In2MgRu (Cmcm, orthorhombic) / SevenNet-0 (machine-learned potential) / volume 20.1 Å³ per atom
HfNiRuSi2 (I-4m2, tetragonal), (100) slab, 3.8 Å slab / MACE-MPA-0 (machine-learned potential) / surface energy 1.98 J/m²